Simulation summary

fourth intermediate in the aqueous cleavage of the Si-N bond of Si(NH2)2(OH)-NHSiH3 (a cluster model of silicon nitride) by HF, 6 further explicit waters, etchant at 1 mol/L, associative path; at this point: adduct by ωB97M-V/SMD//B3LYP-D4 -> Wiberg index of the scissile Si–N bond to the leaving group 0.62, net atomic charge of the silicon centre from intrinsic atomic orbitals 1.80 e, leaving-nitrogen IAO charge -1.17 e, Wiberg bond index of the newly formed Si–F bond 0.48